DFT results

crystal & case & functional & result \\
\hline
pre-reaction complex of the gas-phase insertion MoO$_{2}$F$_{2}$ + SiCl$_{2}$ → MoO$_{2}$(SiCl$_{2}$F)F & in the singlet electronic state & ωB97X-D3(BJ) & entropy at 298 K and 1 bar relative to the separated reactants -167.0 J/(mol K); Mo-Cl distance (additional bond between the two reactants) 2.67 Å; Mo-Cl Mayer bond order (additional bond between the two reactants) 0.47; O-Si distance (additional bond between the two reactants) 1.91 Å; O-Si Mayer bond order (additional bond between the two reactants) 0.59; total Hirshfeld charge on the first reactant's atoms 0.10 e \\
reactant-side complex (gas-phase silylation, RhCl(CO)$_{2}$ + SiHCl$_{3}$ → Rh(SiCl$_{3}$)(CO)$_{2}$ + HCl) & in the singlet electronic state & ωB97X-D3(BJ) & entropy at 298 K and 1 bar relative to the separated reactants -165.5 J/(mol K); Rh-Cl distance (additional bond between the two reactants) 2.47 Å; Rh-Cl Mayer bond order (additional bond between the two reactants) 0.36; total Hirshfeld charge on the first reactant's atoms -0.14 e \\
gas-phase adduct of HfI$_{4}$ with N$_{2}$H$_{4}$ preceding protonolysis to Hf(NH$_{2}$NH)I$_{3}$ and HI & in the singlet electronic state & ωB97X-D3(BJ) & entropy at 298 K and 1 bar relative to the separated reactants -164.9 J/(mol K); total Hirshfeld charge on the first reactant's atoms -0.39 e \\
the product complex of the gas-phase ligand exchange AlCl3 + Al(C2H5)3 → Al(C2H5)Cl2 + Al(C2H5)2Cl & singlet & ωB97X-D3(BJ) & entropy at 298 K and 1 bar relative to the separated reactants -174.7 J/(mol K); Cl-Al distance (additional bond between the two reactants) 2.32 Å; Cl-Al Mayer bond order (additional bond between the two reactants) 0.59; total Hirshfeld charge on the first reactant's atoms 0.05 e \\
gas-phase intermediate on the protolysis route from RhF$_{6}$ + HI to RhF$_{5}$I + HF & quartet, whose only reacting bonds are the old Rh-F and the new H-F & ωB97X-D3(BJ) & entropy at 298 K and 1 bar relative to the separated reactants -98.4 J/(mol K); F-I distance (shorter additional bond between the two reactants) 2.42 Å; F-I Mayer bond order (shorter additional bond between the two reactants) 0.30; F-I distance (longer additional bond between the two reactants) 2.46 Å; F-I Mayer bond order (longer additional bond between the two reactants) 0.27; total Hirshfeld charge on the first reactant's atoms -0.66 e \\
post-reaction complex of the abstraction MoF$_{6}$ + H → MoF$_{5}$ + HF in the gas phase & S = 1/2 & ωB97X-D3(BJ) & entropy at 298 K and 1 bar relative to the separated reactants -53.9 J/(mol K); total Hirshfeld charge on the first reactant's atoms -0.26 e; net spin population on the first reactant's atoms 1.00 \\
reactant complex of the gas-phase oxidative addition Ir(C2H4)Cp + NH3 → IrH(C2H4)(NH2)Cp & in the singlet electronic state & ωB97X-D3(BJ) & entropy at 298 K and 1 bar relative to the separated reactants -147.6 J/(mol K); total Hirshfeld charge on the first reactant's atoms -0.27 e \\
the product complex of the gas-phase silylation Mo((CH3)3CN)2(N(CH3)2)2 + Si2H6 → Mo((CH3)3CN)2(N(CH3)2)(SiH3) + SiH3N(CH3)2 & singlet & ωB97X-D3(BJ) & entropy at 298 K and 1 bar relative to the separated reactants -229.0 J/(mol K); N-Si distance (additional bond between the two reactants) 2.01 Å; N-Si Mayer bond order (additional bond between the two reactants) 0.56; total Hirshfeld charge on the first reactant's atoms 0.27 e \\